We ran rev-vdW-DF2 on the reaction HCOOH* → HCO* + OH* on Rh(111) precovered with 1.9 (MeCp) per nm² (1.57 nm² cell) (remark: this method missed its lab check on clean surfaces' barriers; any barrier to entering the layer is left out) and found that its transition-state energy relative to the gas-phase reactant is -0.28 eV.

When the reaction MoCl4* → MoCl3* + Cl* on Mo(321) precovered with 7.2 Cl per nm² (1.11 nm² cell) is calculated with optB88-vdW//rev-vdW-DF2 (remark: the same calculation in rev-vdW-DF2 missed its lab check on clean surfaces' barriers; the saddle has no imaginary mode on a rigid slab; the layer rearranges into a higher form than its reference, and a lower one may exist; the saddle is mainly another motion than the bond's breaking), the transition-state energy relative to the gas-phase reactant is -2.90 eV and the coverage-induced shift of the transition-state energy from its clean-surface value, both relative to the gas phase is 2.93 eV.

We ran rev-vdW-DF2 on the reaction Ru(cymene)(tmm)* → Ru(cyclo[C(C(CH3)2)CHCHC(CH3)CHCH])(tmm)* + H* on Ru(0001) precovered with 1.9 tmm per nm² (1.59 nm² cell, cymene: p-cymene, tmm: trimethylenemethane) (remark: this method missed its lab check on clean surfaces' barriers; the barrier may be too high, as the path starts above the reactants' lowest state; any barrier to entering the layer is left out) and found that its transition-state energy relative to the gas-phase reactant is 0.00 eV.

We ran r2SCAN+rVV10//rev-vdW-DF2 on the reaction Al(CH3CH(CH2)CH3)3* → Al(CH3CH(CH2)CH3)2* + CH3CH(CH2)CH3* on Al/Ni-terminated NiAl(110) precovered with 1.2 iPr-dad per nm² (1.64 nm² cell, iPr-dad: 1,4-diisopropyl-1,4-diazabutadiene) (remark: the same calculation in rev-vdW-DF2 missed its lab check on clean surfaces' barriers; any barrier to entering the layer is left out) and found that its transition-state energy relative to the gas-phase reactant is -0.83 eV.